First-principles data

With HISS, we obtain for chlorine substituting for oxygen in amorphous InGaZnO4 with a low density of 5.24 g/cm³ (at an O site originally bonded to Zn at 2.02 Å, Zn at 2.04 Å, In at 2.22 Å, In at 2.23 Å) (remark: a learned potential made the glass; not checked against measurements; one site in one model) a (+1/−1) defect level below the bottom of the conduction band of -0.44 eV.